Computed values

DFT (PBEsol) predicts that oxygen solute at the Σ11[1-10](113) symmetrical tilt grain boundary in face-centered cubic aluminum (Γ = 1/0.93 atoms/nm²) (remark: the same calculation in r2SCAN missed its lab check) has a minimum segregation energy over all sites, relative to an interstitial site in bulk Al (negative if bound) of -0.09 eV.